DFT results

We ran HSE06 (relaxed in HSE06) on interstitial H in amorphous In-Sb-O with an In/Sb atomic ratio of 5/1 (site mean) (remark: a learned potential made the glass; probably too shallow; leaves out levels buried in the valence band, so may be too shallow) and found that its occupied KS level of H measured from the conduction-band minimum, q = -1 is -1.75 eV.